At the r2SCAN meta-GGA level, AuNbTi [P4/nmm] shows a cell parameter a of 3.334 angstrom and a c-axis length of 9.302 angstrom.